a Ge dangling bond (backed by three Ge) near the interface of GeO2 on Ge(001) (1.5 Å into the Ge from interface 2, total charge 0, reaction: Ge-H + H2O → Ge-OH + H2) was studied in HSE06 + transition-state theory with a kT/h prefactor (remark: one path at one site in one model; the products have a lower arrangement; not checked against measurements), where its log10 of the zero-point-corrected reverse rate per second (at 125 °C) equals -5.8 and its log10 of the zero-point-corrected reverse rate per second (at 400 °C) equals 2.1.

Within HSE06 + transition-state theory with a kT/h prefactor, V_O near the interfaces of SiO2 on the two polar faces of 4H-SiC (5.2 Å into the amorphous SiO2 from interface 1, the Si face, (0001), of 4H-SiC against SiO2, total charge +1, reaction: Si-H-Si → Si-Si + H on a nearby anion) (remark: one path at one site in one model; the products have a lower arrangement; not checked against measurements) is found to have a log10 of the zero-point-corrected reverse rate per second (at 125 °C) of -3.8 and a log10 of the zero-point-corrected reverse rate per second (at 400 °C) of 3.2.